DFT results

1. tetragonal SnCdK$_{2}$S$_{4}$ (I$\bar{4}$2m), at a pressure of 3 GPa: DSH calculated lowest direct band-gap energy E$_{dir}$ 4.083 eV
2. cubic potassium cesium antimonide (Fm$\bar{3}$m): BEEF-vdW calculated lowest direct band-gap energy E$_{dir}$ 0.837 eV; vs measured: band gap = 1.0 eV
3. rhombohedral ZnFeLa$_{2}$O$_{6}$ (R$\bar{3}$), at a pressure of 15 GPa: AM05 density of states within about 0.2 eV of the Fermi energy 0.544 states/eV per atom, spin polarization ratio near the Fermi energy -100 %, highest spin moment of any atom 1.664 μ_B
4. SnPtS2Se2 (C2/m), -1.6% uniaxial strain along [001]: PBE0 calculated energy gap 1.8 eV
5. tetragonal Hg$_{4}$CdSe$_{5}$ (I$\bar{4}$): GGA-PBEsol (remark: without LO-TO splitting) ω$_{max}$(Γ) 183 cm-1
6. hexagonal ZrK$_{2}$H$_{6}$ (P$\bar{6}$2m): GGA-PBEsol c$_{13}$ 12.28 GPa, c$_{33}$ 118.6 GPa, c$_{44}$ 17.86 GPa, ν$_{VRH}$ 0.242, longitudinal wave speed c$_{L}$ in a polycrystal 5.191 km/s, polycrystalline shear wave velocity 3.030 km/s
7. trigonal Ga$_{3}$InAsSb$_{3}$ (P3m1): r2SCAN+SOC calculated energy gap 0.0 eV
8. CaICl (C2/m): DFT-LDA m$_{h}$* (harmonic average over directions) 0.900 m0, modulus of rigidity (Hill average) 7.51 GPa, VRH Young's modulus 19.88 GPa, ω$_{max}$(Γ) of the simulation cell 274.5 cm-1, ν$_{VRH}$ 0.324